Compound	Case	Functional	Remark	Result
amorphous In-Ga-Zn oxide (In:Ga:Zn = 10:1:1)	O atom (of a hydroxyl; neighbours In at 2.24 Å (which has 6 O), In at 2.32 Å (3 O), In at 2.38 Å (6 O); H at 0.984 Å; 0.98 Å from the defect) at interstitial H (charge -1; as a hydroxyl; nearest metals In at 2.4 Å, In at 2.5 Å, In at 2.6 Å, In at 2.9 Å and In at 3.1 Å)	r2SCAN ΔSCF	a learned potential made the glass; it may ionize in a larger cell; metals trap two of the electrons, and in HSE06 such forms are almost never as stable as charge +1; without the cell's charged background, about 0.2 eV higher per unit of positive charge	core-level O 1s binding-energy shift (relative to its element's mean in the defect-free film) 1.23 eV
polar orthorhombic (Pca21) ZrO2 with Gd on 6.25% of the cation sites and compensating vacancies on 1.56% of the O sites	(001) film at -2% biaxial strain, one quasi-random Zr30Gd2O63 cell, single domain, axis 1 the long one and 3 along the polarization as counted from fluorite	LDA	not checked against measurements; the polar phase is strongly distorted; functionals disagree widely	piezoelectric constant e33 2.37 C/m²
gas-phase reaction e + C2HCl3 → CCl2CH + Cl⁺ + 2e	parent molecule: trichloroethylene	ωB97M-V//ωB97X-D3(BJ)	-	thermochemical threshold energy at 0 K 17.06 eV
reaction SiH2(NCO)(g) + e⁻ → SiH2(g) + NCO⁻(g)	-	PBE0-D3(BJ)//ωB97X-D3(BJ)	not checked against measurements	thermochemical threshold energy at 0 K 0.77 eV
the product complex of the gas-phase silylation MoO2F2 + SiH2Cl2 → MoO2(SiHCl2)F + HF	singlet	ωB97X-D3(BJ)	-	H-F distance (bond that the reaction forms) 0.95 Å; H-F Mayer bond order (bond that the reaction forms) 0.87
gaseous Ga(OEt)2	name: diethoxogallium	ωB97M-V//ωB97X-D3(BJ)	-	Ga 4s share of the extra electron's orbital in the relaxed anion 43 %; O 2p share of the extra electron's orbital in the relaxed anion 23 %; Ga 4p share of the extra electron's orbital in the relaxed anion 23 %; root-mean-square radius of the extra electron's orbital in the relaxed anion 1.9 Å
fluorinated α-Al2O3 (0001) surface with an F coverage of 15.3 nm⁻²	reaction AlBr* + F* + HBr(g) → AlBr2* + HF(g) at a top Al atom (originally bonded to 3 O and 3 F), 1.37 nm² supercell	rev-vdW-DF2//r2SCAN+rVV10	not checked against measurements; a state may be metastable	reaction energy of the ligand's uptake 1.74 eV
reactant complex of the gas-phase reaction Si(CH3)3(N(CH3)2) + cyclo[OSiH2OSiH2] → Si(CH3)3(OSiH2OSiH2N(CH3)2)	singlet; second reactant: a molecular model of a siloxane ring of two Si; surface modeled: silica	ωB97M-V//ωB97X-D3(BJ)	not checked against measurements	enthalpy at 298 K relative to the separated reactants -55.3 kJ/mol